Simulation summary

With PBEsol, we obtain for a neutral Ta-on-Al antisite in TaZnAl2 in P4/mmm (32-atom cell, from the pure elements) a formation energy of 0.35 eV.